Crystal & System & Functional & Lowest W–O(carboxyl) Wiberg bond index & Largest Wiberg bond index between W and a carboxyl O of the ligand & WBI for the terminal W–oxo bond & Wiberg bond order of the W–hydroxide bond & Smallest W–O(water) Wiberg bond index (WBI) & Largest Wiberg index between tungsten and any aqua ligand \\
\hline
[WO(C₂O₄)(OH)(H₂O)₂] in water & distorted octahedral, doublet, ligand bound by 2 carboxyl O; ligand, in any protonation state: oxalate & ωB97M-V/SMD//B3LYP-D4 with no outer waters & 0.47 & 0.56 & 1.86 & 0.79 & 0.21 & 0.37 \\